First-principles data

Within r2SCAN-D4//ωB97X-D3(BJ), the reaction of Rh(CH$_{3}$O)$_{2}$F$_{4}$ with CH$_{3}$OH to form Rh(CH$_{3}$O)$_{3}$F$_{3}$ and HF in the gas phase (remark: the same calculation in ωB97M-V missed its lab check on activation energies) is found to have a H(TS) − H(separated reactants) at 298 K on the quartet path of 71.1 kJ/mol.
the reaction of Rh(CH$_{2}$CHCH$_{2}$)$_{3}$ with PH$_{3}$ to form Rh(CH$_{2}$CHCH$_{2}$)$_{2}$(PH$_{2}$) and CH$_{3}$CHCH$_{2}$ in the gas phase was studied in PW6B95-D3(BJ)//ωB97X-D3(BJ) (remark: the same calculation in ωB97M-V missed its lab check on activation energies), where its ΔH‡(298 K) relative to separated reactants on the singlet surface equals 37.6 kJ/mol.
Within r2SCAN-D4//ωB97X-D3(BJ), the exchange reaction GeH$_{4}$(g) + Al(C$_{2}$H$_{5}$)$_{3}$(g) → GeH$_{3}$CH$_{2}$CH$_{3}$(g) + AlH(C$_{2}$H$_{5}$)$_{2}$(g) (remark: not checked against measurements) is found to have a ΔH‡(298 K) relative to separated reactants on the singlet surface of 90.6 kJ/mol.
the silyl-transfer reaction Ta(CH$_{3}$O)$_{5}$ + SiH$_{4}$ → Ta(CH$_{3}$O)$_{4}$(SiH$_{3}$) + CH$_{3}$OH in the gas phase was studied in PBE0-D3(BJ)//ωB97X-D3(BJ) (remark: not checked against measurements; the saddle lies below the separated products), where its ΔH‡(298 K) relative to separated reactants on the singlet surface equals 111.5 kJ/mol.